* Be1 N4 Si2 Zn1 [No. 7], start: r²SCAN: G0W0@r2SCAN G0W0-corrected r2SCAN minimum direct band gap 6.64 eV, E_g,dir − E_g (G0W0 on r2SCAN) 0.09 eV